Simulation summary

Calculations on the v_O⁰ defect (site 1 of 5) in monoclinic NbTaY6O14 (space group C2/m) (44-atom cell, μi = μi(pure element)) with r²SCAN yield an E_form of 6.12 eV. With GGA-PBEsol, we obtain for a (100)-oriented tetragonal TaHfC2 surface (space group P4/nmm) (film 8.0 angstroms in thickness) an electronic DOS in a window of about ±0.2 eV centered on the Fermi energy of 0.320 states/eV per atom. With GGA-PBEsol, we obtain for the v_Ag⁰ defect in cubic AgPdSrBa (space group F-43m) (32-site supercell) an electronic DOS in a window of about ±0.4 eV centered on the Fermi energy of 0.545 states/eV per atom. With DFT-LDA, we obtain for a (110)-oriented tetragonal ordered Ge0.25Si0.75 surface (space group I-42d) (film thickness: 11.6 Å, termination: H) a calculated E_gap of 0.86 eV. Calculations on the v_Na⁰ defect in cubic CoCaNaH6 (space group F-43m) (36-site supercell) with DFT-LDA yield a net spin magnetisation per cell of 1 μ_B and a largest local magnetic moment (spin contribution) of 0.220 μ_B. Calculations on Fe5Ni3Ir3Ga (space group C2) with GGA-PBEsol yield an electronic DOS in a window of about ±0.4 eV centered on the Fermi energy of 1.100 states/eV per atom, a spin polarisation of the electronic states near the Fermi level of 7.16 %, a largest local magnetic moment (spin contribution) of 2.580 μ_B and an alloy formation enthalpy from the C2/m parent compounds Fe5Ni6Ga and Fe5Ir6Ga of -3.477 meV per atom. With DFT-LDA, we obtain for the (10-11) surface of Ge5Si (space group P-62m) (8.8 Å film, hydrogen-capped) an ionization energy of 4.83 eV. Calculations on the v_Bi⁰ defect (next to 3 Bi and 3 Se) in trigonal BiSnSe (space group P3m1) (24-site supercell) with DFT-LDA yield a calculated HOMO-LUMO energy gap ΔEHL of 0.000 eV. Calculations on the Zn_Pt defect (next to 4 Mn and 8 Pt) in tetragonal Pt6MnY (space group P4/mmm) (1/24 substitution) with r2SCAN+rVV10 (remark: doubtful: it includes the strain energy of another functional's geometry) yield a substitutional energy of -0.70 eV. With r²SCAN, we obtain for a (110)-oriented orthorhombic HgAg2GeS2Te2 surface (space group Fmm2) (film 12.0 angstroms in thickness) a surface energy of 0.22 J m-2. Calculations on a (10-10)-oriented rhombohedral AuAg3Se2 surface (space group R32) (film 8.4 angstroms in thickness) with r²SCAN yield an electron affinity of 4.83 eV. Calculations on a (11-20)-oriented rhombohedral Al4GaN2As3 surface (space group R3m) (film 5.5 angstroms in thickness) with HISS (remark: doubtful: the cells may differ in a second way, such as a distortion that only some of them made, so their differences needn't come from the stated change) yield an ionization energy of 5.81 eV. With GGA-PBEsol, we obtain for a (11-20)-oriented trigonal Ta2LiNaS4 surface (space group P-3m1) (film 8.3 angstroms in thickness) an ionization energy of 3.76 eV. Calculations on TaPd6Al (space group P4/mmm) with r²SCAN yield an electronic DOS in a window of about ±0.4 eV centered on the Fermi energy of 0.207 states/eV per atom. With HSE, we obtain for rhombohedral GaCoMo4Se7S (space group R3m) (remark: doubtful: the cells may differ in a second way, such as a distortion that only some of them made, so their differences needn't come from the stated change) a calculated E_gap of 1.27 eV. Calculations on orthorhombic Al4VO7 (space group Cmcm) with r2SCAN0 yield a calculated HOMO-LUMO energy gap ΔEHL of 3.594 eV and a largest local magnetic moment (spin contribution) of 2.457 μ_B.